Simulation summary

Within HSE, magnesium replacing aluminum adjacent to magnesium replacing aluminum in rhombohedral lanthanum aluminum oxide (remark: a level of Mg_Al–Mg_Al may be missing) is found to have a metastable (-1/-2) level relative to the valence band maximum of 0.54 eV and a metastable (-1/-2) level's depth below the conduction band minimum of 4.92 eV.